Calculated properties

formula; symmetry; case; functional; result
MgZnSe2; P-4m2; interstitial Ru, an ordered alloy; r2SCAN+rVV10; "shortest Ru–Se bond length, q = +2 2.70 Å; shortest Ru–Zn bond length, q = +1 2.61 Å; shortest Ru–Zn bond length, q = 0 2.54 Å; shortest Ru–Zn bond length, q = -1 2.41 Å"
cristobalite-like germanium diselenide; I-42d, no. 122; Ru substitutional on Ge; r2SCAN+rVV10; "shortest Ru–Se bond length, q = -3 2.34 Å; off-center displacement of Ru (charge state -3) 0.58 Å"